Crystal, Space group, Method, Result
Ba₃CoON₂, "P4/mmm, tetragonal", r2SCAN meta-GGA, O NQCC (absolute value) 0.914 MHz; highest zero-field quadrupole resonance frequency of the O nuclei 0.274 MHz; Vzz(N) -2.42 ×10²¹ V/m²; ηQ(N) 0.02; N NQCC (absolute value) 1.20 MHz; highest zero-field quadrupole resonance frequency of the N nuclei 0.905 MHz
Cs3Rb4KF8, R-3m, r2SCAN meta-GGA, K NQCC (absolute value) 1.15 MHz; highest zero-field quadrupole resonance frequency of the K nuclei 0.577 MHz
C₁₀H₈Br₂HgN₂S₂, "C2/c, monoclinic", r²SCAN+rVV10, S NQCC (absolute value) 41.6 MHz; highest zero-field quadrupole resonance frequency of the S nuclei 22.9 MHz; Vzz(Br) 40.4 ×10²¹ V/m²; ηQ(Br) 0.03; Br NQCC (absolute value) 302 MHz; highest zero-field quadrupole resonance frequency of the Br nuclei 151 MHz
SrLaNi10, Pmmm, r2SCAN meta-GGA, La NQCC (absolute value) 32.5 MHz; highest zero-field quadrupole resonance frequency of the La nuclei 6.96 MHz
Zr₃VF₁₅, "R3̄c, rhombohedral", r²SCAN+U, V NQCC (absolute value) 10.3 MHz; highest zero-field quadrupole resonance frequency of the V nuclei 2.21 MHz
YCu2Sb2O4S2, I4/mmm, r²SCAN+rVV10, O NQCC (absolute value) 4.69 MHz; highest zero-field quadrupole resonance frequency of the O nuclei 1.25 MHz; Vzz(S) -2.97 ×10²¹ V/m²; ηQ(S) 0.00; S NQCC (absolute value) 4.99 MHz; highest zero-field quadrupole resonance frequency of the S nuclei 2.49 MHz
La₂CoCu, "Amm2, orthorhombic", r2SCAN meta-GGA, Cu NQCC (absolute value) 30.6 MHz; highest zero-field quadrupole resonance frequency of the Cu nuclei 16.2 MHz
NbCoRu, "P6₃/mmc, hexagonal", r2SCAN meta-GGA, Co NQCC (absolute value) 64.7 MHz; highest zero-field quadrupole resonance frequency of the Co nuclei 13.9 MHz
Sc2MgZn, P4/mmm, r2SCAN meta-GGA, Mg NQCC (absolute value) 0.524 MHz; highest zero-field quadrupole resonance frequency of the Mg nuclei 0.157 MHz; Vzz(Zn) 0.00 ×10²¹ V/m²
ZrAu₆Al₂, "P3̄m1, trigonal", r2SCAN meta-GGA, Al NQCC (absolute value) 5.74 MHz; highest zero-field quadrupole resonance frequency of the Al nuclei 1.72 MHz
VMoTe₄, "P6̄m2, hexagonal", r²SCAN+rVV10, Mo NQCC (absolute value) 4.05 MHz; highest zero-field quadrupole resonance frequency of the Mo nuclei 1.21 MHz
CaCu₃Se₃, "R3̄, rhombohedral", r2SCAN meta-GGA, Cu NQCC (absolute value) 4.23 MHz; highest zero-field quadrupole resonance frequency of the Cu nuclei 2.38 MHz; Vzz(Se) -2.37 ×10²¹ V/m²; ηQ(Se) 0.53
Ba₂Ag₃AlSn₄, "P4̄m2, tetragonal", r2SCAN meta-GGA, Al NQCC (absolute value) 4.59 MHz; highest zero-field quadrupole resonance frequency of the Al nuclei 1.38 MHz
HfMnIn₅, "P4/mmm, tetragonal", r2SCAN meta-GGA, Mn NQCC (absolute value) 7.48 MHz; highest zero-field quadrupole resonance frequency of the Mn nuclei 2.25 MHz
Rb₂USb₂Se₆, "C2/m, monoclinic", r²SCAN+rVV10, Sb NQCC (absolute value) 43.1 MHz; highest zero-field quadrupole resonance frequency of the Sb nuclei 12.7 MHz
Ni₈GaAs₂, "Immm, orthorhombic", r2SCAN meta-GGA, As NQCC (absolute value) 13.6 MHz; highest zero-field quadrupole resonance frequency of the As nuclei 7.21 MHz
Ra2Fe2OSe2F2, I4/mmm, r2SCAN meta-GGA, O NQCC (absolute value) 3.36 MHz; highest zero-field quadrupole resonance frequency of the O nuclei 1.01 MHz; Vzz(Se) -3.13 ×10²¹ V/m²; ηQ(Se) 0.00; Vzz(F) 1.26 ×10²¹ V/m²; ηQ(F) 0.00
LaGaTe₂, "P2₁/m, monoclinic", r²SCAN+rVV10, Ga NQCC (absolute value) 41.6 MHz; highest zero-field quadrupole resonance frequency of the Ga nuclei 21.1 MHz
MgZrCo₂, "P4/mmm, tetragonal", r2SCAN meta-GGA, Zr NQCC (absolute value) 20.4 MHz; highest zero-field quadrupole resonance frequency of the Zr nuclei 6.13 MHz; Vzz(Co) -1.21 ×10²¹ V/m²; ηQ(Co) 0.00; Co NQCC (absolute value) 12.3 MHz; highest zero-field quadrupole resonance frequency of the Co nuclei 2.63 MHz
Sr2EuMoO6, P21/c, r2SCAN meta-GGA, Mo NQCC (absolute value) 1.12 MHz; highest zero-field quadrupole resonance frequency of the Mo nuclei 0.312 MHz
Mn₃Pd₄Zn, "I4/mmm, tetragonal", r2SCAN meta-GGA, Zn NQCC (absolute value) 2.20 MHz; highest zero-field quadrupole resonance frequency of the Zn nuclei 0.660 MHz
Sr2TmRuO6, P21/c, r2SCAN meta-GGA, Ru NQCC (absolute value) 4.50 MHz; highest zero-field quadrupole resonance frequency of the Ru nuclei 1.19 MHz
CsBiTeO₆, "P312, trigonal", r2SCAN meta-GGA, Bi NQCC (absolute value) 156 MHz; highest zero-field quadrupole resonance frequency of the Bi nuclei 26.1 MHz; Vzz(Te) 2.62 ×10²¹ V/m²; ηQ(Te) 0.00; Vzz(O) 11.2 ×10²¹ V/m²; ηQ(O) 0.97
Fe5ZnAl2, I4/mmm, r2SCAN meta-GGA, Al NQCC (absolute value) 3.17 MHz; highest zero-field quadrupole resonance frequency of the Al nuclei 0.935 MHz
Na₂BeTe₂, "Ibam, orthorhombic", r²SCAN+rVV10, Be NQCC (absolute value) 0.057 MHz; highest zero-field quadrupole resonance frequency of the Be nuclei 0.031 MHz; Vzz(Te) -17.6 ×10²¹ V/m²; ηQ(Te) 0.00
Mg2Pd5InSi2, P4/mbm, r2SCAN meta-GGA, In NQCC (absolute value) 22.1 MHz; highest zero-field quadrupole resonance frequency of the In nuclei 3.68 MHz; Vzz(Si) -1.66 ×10²¹ V/m²; ηQ(Si) 0.22
LiTaO₃ (lithium tantalate), "P2₁3, cubic", r2SCAN meta-GGA, Ta NQCC (absolute value) 1691 MHz; highest zero-field quadrupole resonance frequency of the Ta nuclei 362 MHz; Vzz(O) -3.07 ×10²¹ V/m²; ηQ(O) 0.77; O NQCC (absolute value) 1.90 MHz; highest zero-field quadrupole resonance frequency of the O nuclei 0.522 MHz
CsBa₂Ti₂F₁₁, "I4̄m2, tetragonal", r²SCAN+U, Ti NQCC (absolute value) 53.2 MHz; highest zero-field quadrupole resonance frequency of the Ti nuclei 11.3 MHz
Ti₄ZnAl₄, "I4/mmm, tetragonal", r2SCAN meta-GGA, Zn NQCC (absolute value) 9.89 MHz; highest zero-field quadrupole resonance frequency of the Zn nuclei 2.97 MHz; Vzz(Al) 1.83 ×10²¹ V/m²; ηQ(Al) 0.88; Al NQCC (absolute value) 6.47 MHz; highest zero-field quadrupole resonance frequency of the Al nuclei 1.75 MHz
CaMg₂AgAu₄, "R3̄m, rhombohedral", r2SCAN meta-GGA, Mg NQCC (absolute value) 7.56 MHz; highest zero-field quadrupole resonance frequency of the Mg nuclei 2.27 MHz; Vzz(Ag) -1.28 ×10²¹ V/m²; ηQ(Ag) 0.00
Ba₆GeO₂, "C2/m, monoclinic", r²SCAN+rVV10, O NQCC (absolute value) 0.770 MHz; highest zero-field quadrupole resonance frequency of the O nuclei 0.225 MHz
KZnBi, "P6₃/mmc, hexagonal", r²SCAN+rVV10, Zn NQCC (absolute value) 28.3 MHz; highest zero-field quadrupole resonance frequency of the Zn nuclei 8.48 MHz; Vzz(Bi) -35.2 ×10²¹ V/m²; ηQ(Bi) 0.00; Bi NQCC (absolute value) 359 MHz; highest zero-field quadrupole resonance frequency of the Bi nuclei 59.9 MHz